Calculated properties

- RbMg4As3 (P4/mmm): r2SCAN meta-GGA volume 26.1 Å³ per atom